First-principles data

r²SCAN+D4 gives the (0001) surface of Hf4AsN4Br2 (R3m) an E$_{surf}$ of 0.10 J m-2.
r2SCAN gives Zr$_{7}$MnCo$_{12}$ZnInSn$_{6}$ (F$\bar{4}$3m) a theoretical density of 8.35 g/cm3, a formation energy with respect to competing phases of 70 meV atom⁻¹, a cohesive energy of 4.72 eV/atom and a density of states at the Fermi level of 0.27 per eV per atom.
Boltzmann equation in PET-MAD, on a structure that the potential relaxed and DFT didn't predicts that KZnGaAl$_{2}$P$_{4}$ (R3m) (temperature: 300) has a mean LTC at 300 K (phonon Boltzmann equation, machine-learned force field) of 9.31 W/(m K), a lattice thermal conductivity (LTC) along the highest-LTC direction, MLFF-based BTE, 300 K of 13.08 W/(m K), a lattice thermal conductivity along the least conductive direction at 300 K (BTE, machine-learned potential) of 1.78 W/(m K), a max-to-min anisotropy ratio of the phonon thermal conductivity at 300 K from BTE calculations with a machine-learned force field of 7.35, an average isotopically pure lattice thermal conductivity at 300 K (BTE, machine-learning potential) of 9.56 W/(m K) and a MLIP-predicted mean relative line width of the phonon modes at 300 K from the Peierls-Boltzmann equation of 0.87 %.
r²SCAN+U+rVV10 predicts that Mg$_{3}$NiO$_{4}$ (magnesium nickel oxide) (Pm$\bar{3}$m) has a maximum local magnetic moment of 1.64 μB, a magnetic polarization J of 0.00 T and an energy change from FM to the most stable non-FM ordering of -141 meV per magnetic atom.
r2SCAN gives FeCoB2 (Pmn21) a maximum local magnetic moment of 1.86 μB, a magnetic polarization J of 0.49 T, a modulus of the electron spin polarization P(E$_{F}$) of 58 % and an energy change from FM to the most stable non-FM ordering of 8 meV per magnetic atom.
r²SCAN, for the best-conducting or the mean polarisation predicts that WGe$_{2}$ (tungsten germanide) (I4/mmm) has a threshold energy for interband transitions to give ε″ = 1 (most conductive or averaged polarisation) of 0.96 eV.
r2SCAN gives the Hf$_{4}$Zr$_{2}$Mo$_{2}$ON(112) surface (I4/mmm) an electron work function of 3.55 eV.
r2SCAN gives the Ti$_{4}$CAs$_{3}$(10$\bar{1}$2) surface (P6$_{3}$/mmc) an electron work function of 4.10 eV.
HSE06 gives CsMgH$_{3}$ (cesium magnesium hydride) (Pnma) a calculated direct gap E$_{g}$^dir of 4.59 eV.
r2SCAN predicts that WO$_{2}$(SeO$_{3}$) (P2$_{1}$/c) has an electronic dielectric constant of 4.33.
HSE06 with independent particles, at long wavelengths predicts that LiBiS$_{2}$ (lithium bismuth sulfide) (R$\bar{3}$m) (wavelength: 248) has a long-wavelength refractive index (HSE06-IPA) of 2.97 and a long-wavelength birefringence in the independent-particle approximation with HSE06 bands of 0.116.
Boltzmann equation in r²SCAN gives MgZnF4 (Cmmm) (temperature: 300) an average lattice thermal conductivity at 300 K (r2SCAN) of 10.7 W/(m K), a r2SCAN BTE phonon thermal conductivity κ$_{ph}$ in the direction of poorest heat conduction at 300 K of 8.85 W/(m K), an anisotropy factor κ$_{lat}$(max)/κ$_{lat}$(min) at T = 300 K from the BTE with the r2SCAN meta-GGA of 1.62, an average phonon linewidth-to-frequency ratio at 300 K from the Boltzmann transport equation with r2SCAN of 2.20 % and a fraction of the phonon thermal conductivity carried by interband tunneling at 300 K (r2SCAN BTE) of 4.00 %.
r²SCAN+U, Reuss's bound at 300 K gives AlTiB$_{2}$O$_{6}$ (C2/c) a B$_{Reuss}$ at 300 K at the r2SCAN+U level of 209.1 GPa.
r²SCAN+rVV10 gives Sn$_{3}$TeSe$_{2}$ (Pnma) a rigidity modulus of 17 GPa and a Young's modulus of 42 GPa.
Boltzmann equation in PET-MAD, on a structure that the potential relaxed and DFT didn't gives CdZnSe$_{2}$ (cadmium zinc selenide) (I$\bar{4}$2d) (temperature: 300, grain: 50) a mean phonon thermal conductivity κ$_{ph}$ at 300 K and 50 nm grain size from the Boltzmann transport equation with a machine-learned interatomic potential of 2.19 W/(m K).
HSE06 predicts that CuGa$_{2}$AsS$_{2}$ (I$\bar{4}$m2) has a min[E$_{CB2}$(k) − E$_{CB1}$(k)] for k near the CBM (HSE06, up to 5 eV) of 1.70 eV and a limited electron m*$_{DOS}$ (HSE06) of 0.16 m_0.
r²SCAN+rVV10 predicts that the LaCuSbO(114) surface (P4/nmm) has an E$_{surf}$ of 0.96 J m-2.
r²SCAN+U gives BeV2O6 (C2) a theoretical density of 2.74 g/cm3 and a formation energy with respect to competing phases of 0 meV atom⁻¹.
r2SCAN gives SbAs (P2$_{1}$3) a rigidity modulus of 10 GPa and a Young's modulus of 26 GPa.
r2SCAN gives the (100) facet of Cd$_{3}$Zn$_{5}$Br$_{16}$ (cadmium zinc bromide) (C2) an IP of 6.83 eV.
r²SCAN+rVV10 gives V2WSe3S3 (P63cm) a rigidity modulus of 29 GPa and a Young's modulus of 72 GPa.
r²SCAN+rVV10 predicts that the (110) facet of CuCd$_{2}$InS$_{4}$ (copper cadmium indium sulfide) (I$\bar{4}$) (remark: perhaps lowered by a distortion) has an E$_{surf}$ of 0.99 J m-2.
r²SCAN+rVV10 predicts that CaMg$_{2}$Se$_{3}$ (calcium magnesium selenide) (P$\bar{3}$m1) has a magnetic moment per atom of 0.00 μB per atom.
r²SCAN's bands fitted to HSE06's (with spin-orbit coupling) predicts that GeSbS (Pnna) (temperature: 600, bands: hse06, carriers: electrons, doping: 19) has an input bandgap (HSE06+SOC) of 2.14 eV.
r2SCAN predicts that Mg$_{6}$Si$_{4}$C$_{4}$O$_{7}$ (P$\bar{3}$m1) (temperature: 300, grain: 20) has a phonon thermal conductivity along the c axis at 300 K from r2SCAN Boltzmann transport calculations of 18.23 W/(m K).
LDA predicts that intermetallic Mg$_{5}$In$_{2}$Ga (I4/mcm) has a theoretical density of 4.17 g/cm3, a formation energy with respect to competing phases of 38 meV atom⁻¹ and a density of states at the Fermi level of 0.43 per eV per atom.
r2SCAN predicts that LuYO$_{3}$ (lutetium yttrium oxide) (P6$_{3}$/mmc) has an E$_{form}$ of -3.79 eV/atom.
r2SCAN gives cristobalite-type BAsO$_{4}$ (temperature: 300, grain: 20) a phonon thermal conductivity κ$_{ph}$ in the direction where it is highest, from the Boltzmann equation with r2SCAN at 300 K of 44.85 W/(m K), a κ$_{L}$ (avg., isotopically pure, 300 K, r2SCAN-BTE) of 42.47 W/(m K), a fractional four-phonon contribution to the inverse lifetime of heat-carrying phonons at 300 K from Boltzmann transport theory at the r2SCAN level of 10.8 %, a mean free path above which phonons carry half of the heat at 300 K (Boltzmann transport, r²SCAN) of 81.4 nm, a κ$_{lat}$ along the a axis at 300 K from the phonon Boltzmann equation in r2SCAN of 44.85 W/(m K) and a lattice thermal conductivity along the b axis at 300 K (BTE, r2SCAN) of 44.85 W/(m K).
r²SCAN+rVV10 predicts that Ba$_{2}$WO$_{4}$(O$_{2}$) (P2$_{1}$/c) has an E$_{form}$ of -2.59 eV/atom.
r2SCAN predicts that K$_{2}$IrC$_{2}$ (potassium iridium carbide) (P$\bar{3}$m1) has an E$_{form}$ of 0.15 eV/atom.
r2SCAN gives the (10$\bar{1}$4) facet of YZnGe (yttrium zinc germanide) (P6$_{3}$/mmc) an electron work function of 3.95 eV.
r2SCAN gives AlN (F-43m) (temperature: 300, grain: 20) a phonon thermal conductivity along the c axis at 300 K from r2SCAN Boltzmann transport calculations of 312.67 W/(m K). Experimentally, AlN (wurtzite, P63mc) has a thermal conductivity of 2.85 W/(cm K) (300 K, highest measured value).